Calculations on interstitial Ni in 4H-SiC [P63mc] (4H polytype, charge +2, spin 1, about C3v symmetry, nucleus: Ni with 6 C at 2.08 to 2.26 Å and 6 Si at 2.15 to 2.56 Å, part of the defect and with the most spin) with hybrid DFT (HSE06) yield a Voronoi atomic spin population ρ of 1.302 electrons, a PAW-sphere s spin population of the atom of -0.001 electrons, a p-projected spin magnetization within the atom's PAW sphere of -0.004 electrons and an integrated d spin density inside the atomic PAW sphere of 1.303 electrons.
Calculations on substitutional S neighboring an interstitial Cl atom (S_Si–Clᵢ) in diamond cubic Si [No. 227] (charge 0, spin 1/2, about Cs symmetry, nucleus: Si with 4 Si at 2.34 to 2.36 Å, 3.44 Å from the atom with the most spin, mean of 2 alike) with r2SCAN on HSE06 geometries yield a Voronoi atomic spin population ρ of 0.018 electrons.